Calculations on an ordered monolayer of the amine C12H27N (R-NH2 → RNH2*, R = dodecyl) on clean W(110) single-crystal surface (packing density 4.72 molecules/nm², 1 per supercell) with r2SCAN+rVV10 on rev-vdW-DF2 geometries (remark: not checked against measurements) yield an average reaction energy per adsorbate (uncoated surface and gas as reference, negative = favourable) of -2.12 eV and a substrate workfunction (WF) before SAM deposition of 5.02 eV.
With BEEF-vdW on rev-vdW-DF2 geometries, we obtain for an ordered monolayer of the silanetriol C10H7F17O3Si (O-H* + R-Si(OH)3 → O-Si(OH)2R* + H2O, R = 1H,1H,2H,2H-perfluorodecyl) on hydroxylated α-Al2O3(0001), with 15.3 bridging OH per nm² (2.56 molecules per nm², 1 per cell) (remark: not checked against measurements; the silanes aren't cross-linked) an average reaction energy per adsorbate (uncoated surface and gas as reference, negative = favourable) of -0.70 eV.
With rev-vdW-DF2, we obtain for an ordered monolayer of the sulfonic acid C18H38O3S (R-SO3H → RSO3* + H*, R = octadecyl, H* on a surface anion) on pristine m-HfO2(-111) (packing density 4.58 molecules/nm², 2 per supercell) (remark: not checked against measurements) an average reaction energy per adsorbate (uncoated surface and gas as reference, negative = favourable) of -3.71 eV and a ΔE_rxn per unit area (vs uncoated surface + gas, negative if exothermic) of -17.0 eV/nm².
Calculations on an ordered monolayer of the alkyne C6H10 (R-C≡CH → RCC* + ½ H2, R = butyl) on bare Mo(110) (4.09 molecules per nm², 2 per cell) with BEEF-vdW on rev-vdW-DF2 geometries (remark: not checked against measurements) yield an average reaction energy per adsorbate (uncoated surface and gas as reference, negative = favourable) of -3.12 eV and a substrate workfunction (WF) before SAM deposition of 4.79 eV.